Calculated properties

When a nanosheet of AlSe (both in-plane lattice constants changed by +2%) is calculated with r2SCAN, the energy relative to the unstrained structure is 7.359 meV per atom and the average in-plane stress σ$_{2D}$ (+ tensile, − compressive) is 1.888 N/m.
When LaLuCu$_2$O$_5$ (Cm, monoclinic) (uniaxially strained by +3.6% along [010]) is calculated with MACE-MPA-0 (machine-learned potential), the energy relative to the unstrained structure is 8.253 meV per atom and the uniaxial stress (tension positive) is 5.513 GPa.
When Na$_3$Mn$_2$BiO$_6$ (C2, monoclinic) (under biaxial strain of +0.75% in the (001) plane) is calculated with MACE-MPA-0 (machine-learned potential), the energy relative to the unstrained structure is 1.047 meV per atom and the average of the two in-plane principal stresses (tension taken as positive) is 1.706 GPa.
We ran r2SCAN on TaRu2In (Fm-3m) (+6.75% shear strain between [110] and [001]) and found that its energy relative to the unstrained structure is 29.33 meV per atom and its shear stress τ is 8.751 GPa.
We ran SCAN+rVV10 on Sb$_2$Te$_3$ (P$\bar{3}$m1, trigonal) (uniaxially strained by +1% along [1$\bar{1}$00]) and found that its energy relative to the unstrained structure is 0.584 meV per atom and its uniaxial stress (tension positive) is 0.568 GPa.
When Y$_6$ScInN$_8$ (C2/m, monoclinic) (under biaxial strain of +1% in the (001) plane) is calculated with r2SCAN, the energy relative to the unstrained structure is 3.084 meV per atom and the average of the two in-plane principal stresses (tension taken as positive) is 3.692 GPa.
When MgZn3O4 (Pm) (-0.75% uniaxial strain along [001]) is calculated with rigid-ion Morse (force field), the energy relative to the unstrained structure is 0.205 meV per atom and the uniaxial stress (tension positive) is -0.746 GPa.
When Hg$_3$Zn$_5$S$_6$Te$_2$ (P3m1, trigonal) (ε = +1% along [0001], all other strain components zero) is calculated with MACE-MPA-0 (machine-learned potential), the energy relative to the unstrained structure is 0.747 meV per atom and the uniaxial stress (tension positive) is 0.953 GPa.
When Ru$_7$Al (Fm$\bar{3}$m, cubic) (under +6.75% shear between [110] and [001]) is calculated with GFN1-xTB (tight binding), the energy relative to the unstrained structure is 32.45 meV per atom and the shear stress τ is 11.37 GPa.
When Fe$_3$Ni$_7$ (C2/m, monoclinic) (under biaxial strain of +3% in the (001) plane) is calculated with PET-OMat-S (machine-learned potential), the energy relative to the unstrained structure is 18.03 meV per atom and the average of the two in-plane principal stresses (tension taken as positive) is 8.311 GPa.
We ran rigid-ion Morse (force field) on SrCu2O2 (I41/amd) (-2% biaxial strain in the (100) plane) and found that its energy relative to the unstrained structure is 6.918 meV per atom and its average of the two in-plane principal stresses (tension taken as positive) is -4.278 GPa.
We ran PET-OMAD-S (machine-learned potential) on WAs2 (C2/m) (+0.8% biaxial strain in the (001) plane) and found that its energy relative to the unstrained structure is 1.514 meV per atom and its average of the two in-plane principal stresses (tension taken as positive) is 1.801 GPa.
When Ba$_4$Au$_2$BiP (Pmmm, orthorhombic) (under +2.25% shear between [001] and [010]) is calculated with PBEsol, the energy relative to the unstrained structure is 0.949 meV per atom and the shear stress τ is 0.438 GPa.
We ran PET-OMat-S+D3(BJ) (machine-learned potential) on CsVN2 (Fd-3m) (+1% uniaxial strain along [110], other dimensions held) and found that its energy relative to the unstrained structure is 0.966 meV per atom and its uniaxial stress (tension positive) is 1.706 GPa.
We ran PBEsol on MgCo6GaC2 (Fm-3m) (+3% uniaxial strain along [111], other dimensions held) (remark: doubtful) and found that its energy relative to the unstrained structure is 9.837 meV per atom.
When WTiSn$_2$Se$_8$ (C2/m, monoclinic) (under biaxial strain of +0.5% in the (001) plane) is calculated with r2SCAN, the energy relative to the unstrained structure is 0.239 meV per atom and the average of the two in-plane principal stresses (tension taken as positive) is 0.315 GPa.
When Mn$_2$O$_3$ (R$\bar{3}$, rhombohedral) (under biaxial strain of -3% in the (0001) plane) is calculated with PBEsol (remark: doubtful: two programs disagree under PBEsol), the energy relative to the unstrained structure is 6.008 meV per atom.
We ran PBEsol on HfO$_2$ (Pca2$_1$, orthorhombic) (under +2.25% shear between [010] and [001]) and found that its energy relative to the unstrained structure is 1.612 meV per atom and its shear stress τ is 2.058 GPa.
We ran rigid-ion Morse (force field) on Ba$_2$TiSnO$_6$ (P4/mmm, tetragonal) (uniaxially strained by +1.5% along [001]) and found that its energy relative to the unstrained structure is 1.626 meV per atom and its uniaxial stress (tension positive) is 2.539 GPa.
When CsNaOsO$_4$ (I$\bar{4}$, tetragonal) (ε = +2% along [001], all other strain components zero) is calculated with r2SCAN, the energy relative to the unstrained structure is 0.399 meV per atom and the uniaxial stress (tension positive) is 0.475 GPa.
We ran SevenNet-l3i5 (machine-learned potential) on Sc$_3$FeGa$_3$Ge$_2$ (P$\bar{6}$2m, hexagonal) (under biaxial strain of -1% in the (10$\bar{1}$0) plane) and found that its energy relative to the unstrained structure is 1.449 meV per atom and its average of the two in-plane principal stresses (tension taken as positive) is -1.370 GPa.
When SrCu$_2$O$_3$ (Pmmn, orthorhombic) (under biaxial strain of +1.6% in the (010) plane) is calculated with PET-MAD-S 1.6 (machine-learned potential), the energy relative to the unstrained structure is 3.393 meV per atom and the average of the two in-plane principal stresses (tension taken as positive) is 2.509 GPa.
We ran PET-OMAD-S (machine-learned potential) on ordered Si$_{0.5}$Ge$_{0.25}$Sn$_{0.25}$ (Pmm2, orthorhombic) (under biaxial strain of +4.5% in the (001) plane) and found that its energy relative to the unstrained structure is 27.61 meV per atom and its average of the two in-plane principal stresses (tension taken as positive) is 3.897 GPa.
When alpha-Bi$_2$O$_3$ (under biaxial strain of +3% in the (001) plane) is calculated with PBEsol, the energy relative to the unstrained structure is 10.01 meV per atom and the average of the two in-plane principal stresses (tension taken as positive) is 3.111 GPa.
When Cu$_4$HfZrSe$_6$ (Pm, monoclinic) (ε = +1.6% along [010], all other strain components zero) is calculated with rev-vdW-DF2, the energy relative to the unstrained structure is 1.864 meV per atom and the uniaxial stress (tension positive) is 1.811 GPa.
We ran PBEsol on ordered InAs$_{0.375}$Sb$_{0.625}$ (C222, orthorhombic) (uniaxially strained by -1.6% along [100]) (remark: doubtful) and found that its energy relative to the unstrained structure is 1.569 meV per atom.
When Ti$_2$CoCuAl$_4$ (R$\bar{3}$m, rhombohedral) (under biaxial strain of +1% in the (11$\bar{2}$0) plane) is calculated with EAM (force field), the energy relative to the unstrained structure is 0.700 meV per atom and the average of the two in-plane principal stresses (tension taken as positive) is 0.709 GPa.
We ran PET-OMat-S (machine-learned potential) on ZnNi$_5$ (Cmmm, orthorhombic) (uniaxially strained by +3% along [100]) and found that its energy relative to the unstrained structure is 4.191 meV per atom and its uniaxial stress (tension positive) is 4.181 GPa.
We ran PBEsol on SiGe7 (P-4m2) (-3% uniaxial strain along [001]) and found that its energy relative to the unstrained structure is 5.870 meV per atom and its uniaxial stress (tension positive) is -2.555 GPa.
We ran PET-OMat-S (machine-learned potential) on MgAu$_2$Ga (P6$_3$/mmc, hexagonal) (under biaxial strain of +1.5% in the (11$\bar{2}$0) plane) and found that its energy relative to the unstrained structure is 3.264 meV per atom and its average of the two in-plane principal stresses (tension taken as positive) is 1.774 GPa.
When K2BaIrO5 (Immm) (+1% biaxial strain in the (001) plane, other dimensions held) is calculated with MACE-MPA-0 (machine-learned potential), the energy relative to the unstrained structure is 1.716 meV per atom and the average of the two in-plane principal stresses (tension taken as positive) is 1.594 GPa.
When Rb$_3$TcO$_4$ (I$\bar{4}$2m, tetragonal) (uniaxially strained by -2% along [100]) is calculated with r2SCAN, the energy relative to the unstrained structure is 1.338 meV per atom and the uniaxial stress (tension positive) is -0.984 GPa.